Q: What does r2SCAN+U give for Fe1 Ge1 K1 O4 [P6$_3$]?
A: The ΔH$_f$ is -1.9 eV atom⁻¹.